DFT results

| Formula | Space group | System | Theory | Remark | Specific surface energy [J m⁻²] |
|---|---|---|---|---|---|
| monoclinic ordered PbS0.25Se0.5Te0.25(100) surface | C2/m | t_film = 21.3 Å | GGA-PBE | doubtful: it includes the strain energy of another functional's geometry | 0.37 |
| zinc-blende BP | F-43m | (110) surface, 16.0 Å film | r2SCAN+D3(BJ) | doubtful: it includes the strain energy of another functional's geometry | 2.35 |
| hexagonal N3 Nb2 Ta1(11-20) surface | P-6m2 | t_film = 4.4 Å | GGA-PBEsol | - | 3.32 |
| rock-salt ytterbium monotelluride(001) surface | - | t_film = 9.3 Å | r²SCAN | - | 0.43 |
| orthorhombic ordered Zr0.5Ti0.5Si(100) surface | Pmn2_1 | t_film = 7.5 Å | GGA-PBE | - | 1.83 |
| Cu3Au-type PtNi3(111) surface | - | t_film = 6.3 Å | MACE-MPA-0 (machine-learned potential) | - | 1.82 |
| gray antimony (Sb) | - | (10-11) face, t_film = 7.2 Å | LDA | - | 0.42 |
| rhombohedral magnesium zirconium trioxide(11-20) surface | R3c | t_film = 5.3 Å | PET-OMat-S (machine-learned potential) | - | 0.99 |
| rhombohedral C2 Hf1 Si1(11-20) surface | R3m | t_film = 9.8 Å | r²SCAN | - | 1.54 |
| tetragonal Li4 N2 Sr1(110) surface | I4_1/amd | t_film = 6.7 Å | vdW-DF-cx | doubtful: it includes the strain energy of another functional's geometry | 1.54 |
| orthorhombic Co1 Fe3(010) surface | Cmmm | t_film = 7.9 Å | GGA-PBEsol | - | 2.74 |
| rock-salt nickel monoxide(001) surface | - | t_film = 4.1 Å | rigid-ion Morse (force field) | not the ground state | 1.10 |